Calculated properties

- Sc32AlN32 (P-43m), no spin: r2SCAN meta-GGA heat of formation -2.07 eV per atom